- Ge3Si3N8 in P-6, O substituting for N (next to 3 Si), 1 in 16: RPBE+D3 (remark: doubtful) total spin magnetic moment of the cell 0.499 μB, largest local spin magnetic moment μ_spin 0.022 μB
- Sr2LaRuO6 in R-3, Hf substituting for La, 1 in 4: GGA-PBEsol (remark: not the ground state; doubtful) total spin magnetic moment of the cell 11 μB